Calculated properties

r2SCAN meta-GGA gives PtBe4Zn [F-43m] a calculated density of 8.48 g/cc, an E_hull (compound itself excluded from the hull) of 12 meV atom⁻¹, a crystal binding energy relative to isolated atoms of 4.17 eV atom⁻¹ and a DOS(EF) of 0.14 per eV per atom.
DFT (PBEsol) gives Sr2LaO3 [I4/mmm] a net magnetic moment μ of 0.00 μB/atom.
r2SCAN meta-GGA gives the YMg4Al7C8 (11-20) surface [P3m1] a γ_surf of 2.15 J m-2.
HSE06 hybrid DFT gives CaBe2Sb2 [C2/m] a heat of formation of -0.38 eV atom⁻¹.
r2SCAN meta-GGA gives VCr2Si6 [I4/mmm] a heat of formation of -0.30 eV atom⁻¹.
r2SCAN meta-GGA gives the Nb2CuZn3Ga2 (101) surface [Fmmm] a γ_surf of 2.03 J m-2.
linear response in r2SCAN gives Al4Si [I4/m] an electron-phonon mass enhancement parameter λ of 0.67.
r2SCAN+rVV10 gives BiSnTe [P-3m1] a K0 of 49 GPa.